Simulation summary

Crystal & Space group & System & Method & Remark & Result \\
\hline
Aurivillius-phase calcium bismuth tantalate & Cmc2_1, no. 36 & - & DFT-r2SCAN & - & powder d 2.89 pm/V; largest d with pump and harmonic polarised alike 5.36 pm/V; Miller ratio 0.039 pm/V \\
orthorhombic caesium chlorochromate & Pnma, no. 62 & - & DFT-r2SCAN & - & rms displacement along one axis at 0 K (Cs) 0.052 Å; rms displacement along one axis at 0 K (Cr) 0.052 Å; rms displacement along one axis at 0 K (Cl) 0.071 Å; rms displacement along one axis at 0 K (O) 0.079 Å \\
monoclinic rubidium fluorosulfite & P2_1/m, no. 11 & - & DFT-r2SCAN & - & vibrational free energy (50 K) 60 meV/atom; vibrational free energy (100 K) 54 meV/atom; vibrational free energy (200 K) 34 meV/atom; vibrational free energy (298 K) 5 meV/atom; vibrational free energy (600 K) -120 meV/atom; vibrational free energy (1000 K) -341 meV/atom \\
monoclinic Cd1 Cu2 S2 Se2 Si1 & C2, no. 5 & - & DFT-r2SCAN & - & vibrational free energy (50 K) 35 meV/atom; vibrational free energy (100 K) 31 meV/atom; vibrational free energy (200 K) 11 meV/atom; vibrational free energy (298 K) -19 meV/atom; vibrational free energy (600 K) -152 meV/atom; vibrational free energy (1000 K) -388 meV/atom \\
orthorhombic Au1 Ba1 La1 S2 Se1 & Cmcm, no. 63 & p-type transport & HSE06 with spin–orbit coupling & - & highest power factor over relaxation time (300 K) 9.1 ×10¹⁰ W/(m K² s); highest power factor over relaxation time (600 K) 20 ×10¹⁰ W/(m K² s); highest power factor over relaxation time (900 K) 28 ×10¹⁰ W/(m K² s) \\
hexagonal Cu1 Gd3 Ge1 S7 & P6_3, no. 173 & - & DFT-r2SCAN & - & rms displacement along one axis at 298 K (Gd) 0.088 Å; rms displacement along one axis at 298 K (Cu) 0.108 Å; rms displacement along one axis at 298 K (Ge) 0.081 Å; rms displacement along one axis at 298 K (S) 0.089 Å \\
monoclinic Ag2 Ga2 S3 Te1 & C2, no. 5 & - & DFT-r2SCAN & - & strongest Raman line 285 cm-1; strongest Raman line percent of area 27; strongest Raman line efficiency 1700 ×10⁻⁹ per cm per sr; total Raman efficiency 6400 ×10⁻⁹ per cm per sr; mean electronic permittivity 7.09 \\
monoclinic Ba1 F10 Te2 & C2/c, no. 15 & - & r2SCAN and r2SCAN+rVV10 & - & static permittivity 7.9 \\
hexagonal As1 Au1 Ba1 & P6_3/mmc, no. 194 & - & r2SCAN+rVV10 & - & mean phonon frequency (Ba) 87 cm-1; mean phonon frequency (Au) 70 cm-1; mean phonon frequency (As) 139 cm-1 \\
orthorhombic Ca1 Si1 Sr1 & Pnma, no. 62 & at 300 kelvin & DFT-r2SCAN & - & median free path (heat carriers) 32 nm; median speed (heat carriers) 2.5 km/s; median lifetime (heat carriers) 12 ps \\
monoclinic C6H10EuN3O11P2 & C2/c, no. 15 & - & r2SCAN+rVV10 & - & rms displacement at 298 K (Eu, a) 0.091 Å; rms displacement at 298 K (Eu, b) 0.112 Å; rms displacement at 298 K (Eu, c) 0.082 Å; rms displacement at 298 K (C, a) 0.123 Å; rms displacement at 298 K (C, b) 0.149 Å; rms displacement at 298 K (C, c) 0.106 Å \\
rhombohedral Ba3 Ir1 O6 Y1 & R-3c, no. 167 & p-type transport & HSE06 with spin–orbit coupling & The holes are so heavy that they may hop rather than move in bands, which the calculation assumes & highest power factor over relaxation time (300 K) 5.9 ×10¹⁰ W/(m K² s); highest power factor over relaxation time (600 K) 4.8 ×10¹⁰ W/(m K² s); highest power factor over relaxation time (900 K) 3.8 ×10¹⁰ W/(m K² s) \\